Calculated properties

hexagonal La2O3 (space group P-3m1), vacancy of O next to a vacancy of O, charge -2, spin 1, on the O site with 6 La at a mean 2.73 Å and the O site with 4 La at a mean 2.39 Å, about Cs symmetry, nucleus: La with 7 O at 2.32 to 2.74 Å, 6.64 Å from the atom with the most spin, mean of 2 alike; r²SCAN on HSE06 geometries; net unpaired spin inside the atomic Voronoi polyhedron 0.005 electrons